Task: estimate the HSEsol result for cesium tetraiodocadmate (I-42m, No. 121).
Answer: calculated direct band gap 4.07 eV, ρ 4.28 g/cm³ and energy above the convex hull of competing phases 32 meV atom⁻¹